Formula, Space group, Case, Functional, Remark, Result
HfTi₉Ge₆, P312, "neutral Hf_{Ti} defect (site 1 of 4), 32-atom cell", HSE06, -, DOS near E_F (about ±0.4 eV) 0.436 states/eV per atom
HfTi₇N₈, C2/m, -, HSEsol, -, DOS near E_F (about ±0.4 eV) 0.325 states/eV per atom
SrSc2FeO6, R-3, "Co substituting for Fe, 1 in 4", PBEsol, -, DOS near E_F (about ±0.4 eV) 0.391 states/eV per atom; spin polarisation near the Fermi level -78.28 %; net μ_spin per cell 7 μ_B; largest on-site spin moment 1.802 μ_B
PuGa3, P63/mmc, -, r2SCAN, not the ground state, DOS near E_F (about ±0.4 eV) 1.157 states/eV per atom; spin polarisation near the Fermi level 67.73 %; largest on-site spin moment 5.118 μ_B
La₈As₃P₃N, R3̄m, "Se_{P} defect, 1 in 6", LDA, -, DOS near E_F (about ±0.4 eV) 0.555 states/eV per atom
ScAuGa, P31m, "Ni_{Au} defect (next to 6 Ga and 3 Sc), 1 in 9", HSE06, -, DOS near E_F (about ±0.4 eV) 0.209 states/eV per atom
CaIn2Ge2, P-3m1, -, HSE06, -, DOS near E_F (about ±0.4 eV) 0.092 states/eV per atom
gamma-MoC, P-6m2, -, WC, -, DOS near E_F (about ±0.4 eV) 0.226 states/eV per atom
Ag₁₂In₆Sn, R3̄, "neutral V_{In} defect, 38-atom cell", HSE06, -, DOS near E_F (about ±0.4 eV) 0.300 states/eV per atom
CsRbCd₈P₄Bi₂, C2/m, -, optPBE-vdW, -, DOS near E_F (about ±0.4 eV) 0.133 states/eV per atom
Nb3W4Mo4, C2/m, -, r2SCAN+D3(BJ), -, DOS near E_F (about ±0.4 eV) 0.456 states/eV per atom
TiMoB₄, P6/mmm, -, r2SCAN, -, DOS near E_F (about ±0.4 eV) 0.337 states/eV per atom
Ca2PtPd, Fm-3m, "Ni substituting for Pd, 1 in 8", HSE06, -, DOS near E_F (about ±0.4 eV) 0.232 states/eV per atom
MoNiB2, Pnma, -, HSE03, -, DOS near E_F (about ±0.4 eV) 0.213 states/eV per atom
ZrPS, C2/m, "Se_{S} defect, 1 in 10", rMS-RPBEl, -, DOS near E_F (about ±0.4 eV) 0.176 states/eV per atom
SrPd₃Au₂, P6/mmm, "neutral V_{Sr} defect, 36-atom cell", HSE06, -, DOS near E_F (about ±0.4 eV) 0.394 states/eV per atom
CuGaGe₃, P3₁21, -, optPBE-vdW, -, DOS near E_F (about ±0.4 eV) 0.390 states/eV per atom
r-TiAl₂, -, "neutral V_{Ti} defect, 24-atom cell", TPSS, -, DOS near E_F (about ±0.4 eV) 0.463 states/eV per atom
URhAl, P-62m, "Ir substituting for Rh (next to 6 Al and 3 U), 1 in 9", PBEsol, -, DOS near E_F (about ±0.4 eV) 1.713 states/eV per atom; spin polarisation near the Fermi level 51.56 %; net μ_spin per cell 16.11 μ_B; largest on-site spin moment 1.575 μ_B
Cu₂Cr₃TaS₈, P2/m, -, r2SCAN, not the ground state, DOS near E_F (about ±0.4 eV) 0.108 states/eV per atom; spin polarisation near the Fermi level 18.86 %; largest on-site spin moment 2.857 μ_B
Hf₃Co₄Ge₄, C2/m, -, r2SCAN, -, DOS near E_F (about ±0.4 eV) 0.626 states/eV per atom
BaPtAuAs₂, P4/nmm, -, SOGGA, -, DOS near E_F (about ±0.4 eV) 0.322 states/eV per atom
Sc₄Au₂CuGa, R3̄m, "Zn_{Ga} defect, 1 in 4", PBEsol, -, DOS near E_F (about ±0.4 eV) 0.812 states/eV per atom
Ca₃Pt₆B₂Si, C2/m, -, r2SCAN, -, DOS near E_F (about ±0.4 eV) 0.320 states/eV per atom